Computed values

Crystal  Symmetry  Theory  Result
Gd2Co3Ru3B4  P6/mmm  r²SCAN  largest atomic moment 7.05 μB; magnetisation 1.10 T; size of the spin polarisation at Fermi level 44 %; lead of parallel spins over the best other order 22 meV per magnetic atom
Fe3GaN4  I-42m  r²SCAN  largest atomic moment 3.27 μB; magnetisation 0.00 T